Calculated properties

Q: What does DFT (LDA) give for Lu2GaBiO6 (No. 187)?
A: The CBM effective mass is 0.63 m_0.

Q: What does DFT-PBEsol give for ZnCdGaSc3O8 (R3m)?
A: The CBM effective mass is 0.32 m_0.

Q: What does DFT-PBE give for MgHfSi2O7 (C2) (-2.4% biaxial strain in the (010) plane)?
A: The CBM effective mass is 0.74 m_0.

Q: What does optB88-vdW give for a sheet of In2SeS (+1.5% biaxial strain in its plane)?
A: The CBM effective mass is 0.20 m_0.

Task: estimate the DFT-PBE result for GeSiO4 (No. 14) (uniaxially strained by -1% along [001]).
Answer: CBM effective mass 0.34 m_0

Task: estimate the GLLB-SC result for SnF2Br2 (No. 65) (+2.4% biaxial strain parallel to (010)).
Answer: CBM effective mass 0.48 m_0

Q: What does DFT-PBEsol give for In2AlP2As (No. 156)?
A: The CBM effective mass is 0.07 m_0.

Task: estimate the DFT-PBE result for Rb2PdCl6 (Fm-3m) (on the lattice of Cs2PdCl6).
Answer: CBM effective mass 1.10 m_0

Q: What does DFT-r2SCAN give for Pb2SnTiO6 (No. 99)?
A: The CBM effective mass is 0.53 m_0.

Task: estimate the DFT-PBE result for Ba2YCu5S6 (C2/m) (-1.5% biaxial strain in the (100) plane).
Answer: CBM effective mass 0.57 m_0

Task: estimate the PBE+D3(BJ) result for AlB3N4 (No. 44) (under 1.5 GPa pressure) (remark: doubtful).
Answer: CBM effective mass 0.86 m_0

Q: What does mBJ give for NaBiSeTe (No. 156)?
A: The CBM effective mass is 0.41 m_0.

Task: estimate the DFT-r2SCAN result for SnSi3O8 (No. 12) ((100)-plane biaxial strain: +1%, cell clamped out of plane).
Answer: CBM effective mass 0.37 m_0

Task: estimate the DFT-PBE result for alpha-sodium metaaluminate.
Answer: CBM effective mass 0.38 m_0

Q: What does LDA (VWN) give for WMoO4 (No. 164)?
A: The CBM effective mass is 0.64 m_0.

Q: What does MS2 give for cubic VFeSb (in the NbFeSb lattice) (remark: doubtful: the cells may be in different spin or electronic states, so their differences needn't come from the stated change)?
A: The CBM effective mass is 0.45 m_0.